Calculated properties

compound, system, theory, remark, zero-point energy contribution to the adsorption energy prior to reaction [eV], ZPE correction to the reaction energy (separated reactants → product) [eV]
"a-HfO2 surface, no adsorbates", "etch step HBr(g) → Br (on 1 Hf) + H (on 1 O) (HBr splitting its H-Br bond, starting over Hf and O), cell area 1.19 nm²", r2SCAN+rVV10, one patch of a glass that a learned potential made, 0.05, 0.15